| Crystal | Symmetry | System | Theory | Remark | Result |
|---|---|---|---|---|---|
| TiTa₄Mo₅(101) surface | P4/mmm, no. 123 | slab thickness = 9.4 Å | r²SCAN | - | mean distance to the nearest neighbour 2.634 Å; distance between the film's outermost nuclei 8.469 Å; shortest distance between two atoms 2.401 Å |
| Hf₂FeIr₂CuGa₂ | P4̄m2, no. 115 | neutral antisite Ga on the Cu sublattice (Ga_Cu), 32 atoms per supercell, pure elements as reference | r2SCAN+rVV10 | doubtful: it includes the strain energy of another functional's geometry | defect formation energy 0.32 eV |
| Zr5Te6 | P-3m1 | La substituting for Zr (site 1 of 4), 1 in 15 | r²SCAN | - | substitution energy -0.64 eV |
| MgZn₂S₃ | Imm2, no. 44 | - | HSE06 | - | volume 20.8 Å³/atom |
| TaWMoP3 | R3 | neutral W vacancy, 24-atom cell | r²SCAN | - | mean outward shift of the defect site's first shell of neighbours -0.028 Å; largest shift of a host atom 0.065 Å |
| Pd₂In | Pnma, no. 62 | - | r²SCAN | - | lattice constant a 5.674 Å; lattice constant b 4.222 Å; lattice constant c 8.274 Å; density 10.98 g/cm³; mean distance to the nearest neighbour 2.727 Å; shortest distance between two atoms 2.715 Å |
| VFeSb | P6₃/mmc, no. 194 | - | GGA-PBEsol | - | density of states within about 0.2 eV of the Fermi level 1.389 states/eV per atom; spin polarisation near the Fermi level 12.39 %; largest spin moment on one atom 0.330 μB |
| Pd3Cu13 | Amm2 | neutral Cu-on-Pd antisite (next to 11 Cu and 1 Pd), 32-atom cell | GGA-PBEsol | - | density of states within about 0.4 eV of the Fermi level 0.310 states/eV per atom |
| Y2GeCl2 | - | neutral Cl-on-Ge antisite in a sheet, 45-atom cell, from the pure elements | PET-OMAD-S (machine-learned potential) | - | defect formation energy -1.52 eV |
| Sc₂CrF₈(110) surface | C2/m, no. 12 | slab thickness = 15.3 Å | r²SCAN | - | ionization energy 5.59 eV |
| MnGe4Se5 | - | (100) film, about 9 Å thick, with Sn for the outermost Ge | PBEsol+DMFT | - | largest lasting moment of a d shell in the paramagnet 4.777 μB; largest instantaneous moment of a d shell 4.802 μB |
| hafnium lead carbide MAX phase(112̄0) surface | - | slab thickness = 8.3 Å | r2SCAN+rVV10+SOC | - | density of states within about 0.2 eV of the Fermi level 0.456 states/eV per atom |
| ordered AlAs₀.₅Sb₀.₅(010) surface | R3̄m, no. 166 | slab thickness = 9.5 Å | r²SCAN | - | surface energy 0.68 J/m2 |
| Fr2NbSeBr5 | I4mm | (100) surface, 7.6 Å film | r²SCAN | - | surface energy 0.10 J/m2 |
| Al3Ga2NP4 | Imm2 | - | HSE06@PBE | - | theoretical band gap 1.50 eV |
| K₂HOBr(010) surface | P2₁/m, no. 11 | slab thickness = 6.3 Å | HSE06 | - | ionization energy 5.54 eV |